CCSD(T)//ωB97X-D3(BJ) gives gaseous GaFCl2 (name: dichlorofluorogallium) (remark: not checked against measurements) an adiabatic ionization energy (AIE) of 11.83 eV, a vertical electron affinity of 0.50 eV, an electron affinity (adiabatic) of 1.83 eV and an anion vertical electron detachment energy (VEDE) of 3.21 eV. ωB97M-V//ωB97X-D3(BJ) gives gaseous S2 (name: disulfur) an adiabatic ionization energy (AIE) of 9.33 eV and an electron affinity (adiabatic) of 1.67 eV. PBE0-D3(BJ)//ωB97X-D3(BJ) gives gaseous VMe (name: methylvanadium) (remark: not checked against measurements; a structure keeps a stray imaginary mode) an adiabatic ionization energy (AIE) of 6.83 eV. CCSD(T)//ωB97X-D3(BJ) gives gaseous OsI (name: osmium monoiodide) (remark: not checked against measurements; includes a large, rough spin-orbit shift) an adiabatic ionization energy (AIE) of 8.10 eV and an electron affinity (adiabatic) of 2.03 eV. B2GP-PLYP-D3(BJ)//ωB97X-D3(BJ) gives gaseous W(CO)2 (name: dicarbonyltungsten) (remark: not checked against measurements; a ground state's spin is unsure) an adiabatic ionization energy (AIE) of 7.48 eV. ωB97M-V//ωB97X-D3(BJ) predicts that gaseous AlCl(NC4H8) (name: chloro(pyrrolidino)aluminium) (remark: not checked against measurements) has an adiabatic ionization energy (AIE) of 6.83 eV. PBE0-D3(BJ)//ωB97X-D3(BJ) gives gaseous CHClBr2 (name: dibromochloromethane) (remark: not checked against measurements) an adiabatic IP (cation undergoes rearrangement) of 9.97 eV, an AEA (anion consists of loosely bound fragments) of 1.35 eV and a negative-ion vertical detachment energy (ion made up of loosely held fragments) of 3.61 eV. B2GP-PLYP-D3(BJ)//ωB97X-D3(BJ) predicts that gaseous ZnCl(OiPr) (name: chloro(isopropoxo)zinc) (remark: not checked against measurements; the ion is at best metastable) has an adiabatic ionization energy (AIE) of 9.48 eV. PBE0-D3(BJ)//ωB97X-D3(BJ) predicts that gaseous MoCl4(NEt2) (name: tetrachloro(diethylamido)molybdenum) (remark: not checked against measurements; the ion is at best metastable) has an adiabatic ionization energy (AIE) of 8.13 eV. B2GP-PLYP-D3(BJ)//ωB97X-D3(BJ) gives gaseous MoCp(CO)2 (name: dicarbonyl(cyclopentadienyl)molybdenum) (remark: this method's mean absolute error is over its lab check's limit; a ground state's spin is unsure) an adiabatic ionization energy (AIE) of 7.04 eV. PBE0-D3(BJ)//ωB97X-D3(BJ) gives gaseous Ru(iPrCp)2 (name: bis(isopropylcyclopentadienyl)ruthenium) (remark: not checked against measurements) an adiabatic ionization energy (AIE) of 6.83 eV. CCSD(T)//ωB97X-D3(BJ) predicts that gaseous NiCl2(AsH3) (name: (arsine)dichloronickel) (remark: not checked against measurements; spin-contaminated) has an adiabatic ionization energy (AIE) of 9.07 eV. CCSD(T)//ωB97X-D3(BJ) gives gaseous LaCl (name: lanthanum monochloride) (remark: not checked against measurements; a ground state's spin is unsure) an adiabatic ionization energy (AIE) of 5.74 eV, a vertical electron affinity of 1.00 eV and an electron affinity (adiabatic) of 1.08 eV. r²SCAN-D4//ωB97X-D3(BJ) gives gaseous MoCl4(NEtMe) (name: tetrachloro(ethylmethylamido)molybdenum) (remark: not checked against measurements; the ion is at best metastable) an adiabatic ionization energy (AIE) of 7.93 eV. B2GP-PLYP-D3(BJ)//ωB97X-D3(BJ) gives gaseous GeHF (name: fluorogermylene) (remark: not checked against measurements) an adiabatic ionization energy (AIE) of 9.69 eV, a vertical electron affinity of 0.79 eV, an electron affinity (adiabatic) of 0.90 eV and an anion vertical electron detachment energy (VEDE) of 0.97 eV. B2GP-PLYP-D3(BJ)//ωB97X-D3(BJ) gives gaseous HBr (name: hydrogen bromide) (remark: not checked against measurements) an adiabatic ionization energy (AIE) of 11.47 eV. B2GP-PLYP-D3(BJ)//ωB97X-D3(BJ) gives gaseous SiH3F (name: fluorosilane) (remark: not checked against measurements) an adiabatic IE to a weakly bound cationic complex of fragments of 11.09 eV. PBE0-D3(BJ)//ωB97X-D3(BJ) gives gaseous Cu(NMe2) (name: (dimethylamido)copper) (remark: not checked against measurements; a structure keeps a stray imaginary mode) an adiabatic ionization energy (AIE) of 6.65 eV. ωB97M-V//ωB97X-D3(BJ) predicts that gaseous ZrI2 (name: zirconium diiodide) (remark: not checked against measurements) has an adiabatic ionization energy (AIE) of 7.07 eV. CCSD(T)//ωB97X-D3(BJ) predicts that gaseous IrI2 (name: iridium diiodide) (remark: not checked against measurements; a ground state's spin is unsure) has an adiabatic ionization energy (AIE) of 8.94 eV. CCSD(T)//ωB97X-D3(BJ) gives gaseous MoClBr4 (name: tetrabromochloromolybdenum) (remark: not checked against measurements; a ground state's spin is unsure) an adiabatic ionization energy (AIE) of 8.81 eV. B2GP-PLYP-D3(BJ)//ωB97X-D3(BJ) predicts that gaseous Se(NH2)(OiPr) (name: amido(isopropoxo)selenium) (remark: not checked against measurements; the ion is at best metastable) has an adiabatic ionization energy (AIE) of 7.89 eV. r²SCAN-D4//ωB97X-D3(BJ) gives gaseous H2S (name: hydrogen sulfide) (remark: not checked against measurements) an adiabatic ionization energy (AIE) of 10.29 eV. B2GP-PLYP-D3(BJ)//ωB97X-D3(BJ) gives gaseous NiF(OH) (name: fluoro(hydroxo)nickel) (remark: not checked against measurements) an adiabatic ionization energy (AIE) of 11.33 eV.